C20H14Co (P-1, no. 2) | r2SCAN+rVV10 | effective mass of electrons along the crystallographic a axis: 1.1 m_e | conduction-band effective mass at 5° from [01−1]: 32 m_e
RhRaNaF6 (P312, no. 149) | r2SCAN meta-GGA | ab-plane effective electron mass: 11 m_e | electron effective mass along c: 8.2 m_e
PaGaInCl6 (P-31c, no. 163) | r2SCAN+rVV10 | ab-plane effective electron mass: 42 m_e | electron effective mass along c: 34 m_e
RaSr3Mn4O12 (P-6m2) | r2SCAN+U | ab-plane effective electron mass: 3.8 m_e | electron effective mass along c: 2.3 m_e
C6H10CdN4O8S2 (P21/c, no. 14) | r2SCAN+rVV10 | electron effective mass along c: 1.9 m_e | conduction-band effective mass along the bc-plane normal: 4.7 m_e | effective mass of electrons along the crystallographic b axis: 5.2 m_e
WPdBaO6 (P312, no. 149) | r2SCAN meta-GGA | ab-plane effective electron mass: 2.1 m_e | electron effective mass along c: 28 m_e
C12H12B2N4 (P21/c, no. 14) | r2SCAN+rVV10 | effective mass of conduction electrons along a direction inclined 14° to the reciprocal lattice vector a*: 2.6 m_e | electron effective mass along a direction 14° from [001]: 9.4 m_e | effective mass of electrons along the crystallographic b axis: 27 m_e
AgCd2(BO3)2 (P-1) | r2SCAN meta-GGA | conduction-band effective mass at 8° from the a axis: 4.7 m_e | conduction-band effective mass at 14° from [111]: 9.9 m_e | conduction-band effective mass at 17° from [01−1]: 37 m_e
Ag2TmTbO4 (P-3m1, no. 164) | r2SCAN meta-GGA | ab-plane effective electron mass: 0.87 m_e | electron effective mass along c: 0.37 m_e
Y2OSeF2 (P63/m, no. 176) | r2SCAN meta-GGA | ab-plane effective electron mass: 5.7 m_e | electron effective mass along c: 1.6 m_e
CaLa2Ta2N6 (I4/mmm) | r2SCAN meta-GGA | ab-plane effective electron mass: 0.15 m_e
RhZnLiF6 (P42nm, no. 102) | r2SCAN meta-GGA | ab-plane effective electron mass: 1.8 m_e | electron effective mass along c: 14 m_e